{"compound": "rock-salt PbSe", "space_group": "Fm-3m", "system": "Bi substituting for Pb, 25% Bi", "method": "rVV10", "theoretical E_LUMO − E_HOMO [eV]": 0.000}
{"compound": "Pt₂Ni₃Cu", "system": "thin film exposing the (001) face, film thickness ca. 12 Å, Miller indices {101} in the underlying tetragonal lattice, Ir substitution at the outermost Ni positions", "method": "DFT (LDA)", "average nearest-neighbour interatomic distance [Å]": 2.502, "geometric thickness (center to center of the outermost atoms) [Å]": 11.33, "nearest-neighbour distance from a substitution site to the rest of the slab [Å]": 2.553}